Ho3GeSi4 in P-62c, #190, neutral Si vacancy, Si-rich / r²SCAN / E_form 0.85 eV
(-111) ordered NiGe0.125Si0.875 surface in P-1, #2, no spin / r²SCAN / vacuum work function 4.70 eV
(100) Mn4Fe3Al2 surface in P-1, #2 / r²SCAN / vacuum work function 4.21 eV
chalcopyrite ZnSiP2 in I-42d / HSE06 with spin-orbit coupling / minimum direct gap minus fundamental gap from HSE06 with spin-orbit coupling 0.00 eV / spin–orbit lowering of the HSE06 gap Eg 0.01 eV
CaB2C6 in Fmm2, #42 / HSE06 with spin-orbit coupling where it matters, over all directions / electron effective mass 0.26 m_0
LaSc3Te6 in P21/c / r2SCAN+rVV10 / V/N 31.2 Å³/atom
Cu19Sn16 in P1, #1 / r²SCAN / mass density 8.31 g/cm3 / energy relative to competing phases 22 meV per atom / cohesive energy Ec 3.58 eV per atom / total DOS at the Fermi energy 0.34 per eV per atom
(0001) Mn3CrS6 surface in R-3, #148 / r²SCAN (remark: on (0001), next to S) / r2SCAN activation energy for H2 dissociation from the gas phase 0.656 eV / r²SCAN transition state energy for dissociative chemisorption of H2 0.66 eV / r2SCAN final-state (FS) energy of H2 split into neighbouring adsorbates -1.41 eV
Ba2Sn3Sb6 in Pnma, #62 / HSE06 / calculated E_gap 0.30 eV
ordered Sn0.9375Si0.0625S2 in R-3m, #166 / r2SCANh / calculated Eg (with SOC) 2.03 eV / mass density 4.23 g/cm3 / energy relative to competing phases 21 meV per atom
BaY2Se4 in Pnma, #62 / r²SCAN / formation energy per atom -2.31 eV per atom
(110) CsCl-type YZn surface / r²SCAN / surface energy γ 1.17 J/m^2
half-Heusler lithium zinc arsenide / r²SCAN / mass density 4.75 g/cm3 / energy relative to competing phases -123 meV per atom / cohesive energy Ec 2.60 eV per atom [measured: density = 4.58 g/cm³ (zincblende)]
kingstonite (Rh3S4) in C2/m, #12 / r²SCAN / formation energy per atom -0.62 eV per atom [measured: formation enthalpy = -357.7 kJ/mol (298 K)]
(21-30) Ti2IrGa3 surface in P63/mmc, #194 / r²SCAN / surface energy γ 1.49 J/m^2
Mg3V2O8 in Cmce / r²SCAN / EST (electron) 0.79 eV / self-trapped electron level depth 1.73 eV / depth of the self-trapped electron level on V 1.73 eV
wurtzite beryllium selenide in P63mc, #186 / r2SCAN+rVV10 / mass density 4.25 g/cm3 / energy relative to competing phases 8 meV per atom / cohesive energy Ec 4.23 eV per atom [measured: BeSe (F-43m): cohesive energy = 725 kJ/mol, or 3.76 eV per atom (heats of formation); BeSe (sphalerite, F-43m): density = 4.315 g/cm³]
Cu16NiGa15Se24S8 in P1, #1 / r²SCAN / B0 74 GPa
(114) Pd2Pt5Zn surface in I4/mmm, #139 / r²SCAN / H2S adsorption energy ΔE_ads in the molecular state from r2SCAN -0.86 eV
CaAg in Pm-3m, #221 / r²SCAN / magnetic moment 0.00 Bohr magnetons per atom
GdRhTe in Pnma / r²SCAN / V/N 21.9 Å³/atom
NdNi4In in F-43m / r²SCAN / B0 138 GPa
Bi2Se2S in R-3m / r2SCAN+D4 / modulus of rigidity 19 GPa / Young's modulus (Y) 48 GPa
PbZrO4 in P2/c, #13 / PBEsol / modulus of rigidity 56 GPa / Young's modulus (Y) 149 GPa
ordered In0.25Al0.75Sb in P-43m, #215, Be substitutional on Al / a hydrogen-like model (on r2SCAN+rVV10's band mass) (remark: a hydrogen-like estimate) / depth of the deepest CTL from the closest band edge 0.05 eV / dopant acceptor level above the VBM 0.05 eV
Ti4RuHg in P4/mmm, #123 / r²SCAN / V/N 16.7 Å³/atom
AgMnBr4 in P21/c, #14 / HSE06 / calculated minimum direct energy gap 0.77 eV
K3W2N5 in I41, (121) surface / r²SCAN (remark: may be polar) / surface energy γ 0.85 J/m^2
(33-1) ZnBe2Te3 surface in Cc, #9 / r²SCAN / surface energy γ 0.39 J/m^2
(10-13) YPt2In surface in P63/mmc, #194 / r²SCAN / surface energy γ 1.28 J/m^2
BaCuScTe3 in Cmcm, #63 / HSE06 / calculated minimum direct energy gap 1.26 eV / calculated Eg (with SOC) 0.60 eV
ordered Mg0.75Cd0.25S in R-3m, #166 / HSE06 / calculated minimum direct energy gap 3.33 eV